First-principles data

Compound  Space group  Case  Method  Remark  Mean electron effective mass [m_e]  experiment
BaSrTi2O6  R3m  (0001) in-plane biaxial strain of +2%, no out-of-plane cell relaxation  PBEsol+U  -  1.29  -
Ca2BiNbO6  Amm2  -  r²SCAN+rVV10  -  0.79  -
Ca2PbO4  Pbam  -  PBE  -  0.38  -
GaAlS3  Cc  (001) plane strained biaxially by +1.5%  PBE  -  0.41  -
GeBi2Te4  -  atomically thin sheet, in-plane uniaxial ε = +1.6%, ⊥ shortest lattice translation  GLLB-SC  -  0.13  -
ScPb2NbO6  Pmm2  uniaxial [010] strain of +0.8%  PBEsol  doubtful  0.93  -
ZrGeSi2O8  Imm2  -  r2SCAN  -  0.48  -
In2SeS  P-6m2  (0001) plane strained biaxially by +2%  r²SCAN+D3(BJ)  -  0.12  -
Ge2Sc2Te5  P-3m1  +3% uniaxial strain along [1-100]  LDA  doubtful  0.33  -
Ge5SiN8  R-3m  -  PBEsol+D3  -  0.39  -
hexagonal diamond (C)  -  (0001) plane strained biaxially by -2%  rSCAN  -  0.36  unstrained C (diamond, Fd-3m): electron mass = 0.386 m_e (single crystal, conductivity, time-resolved cyclotron resonance)
La2CdTiO6  Fm-3m  -  PBE  -  0.84  -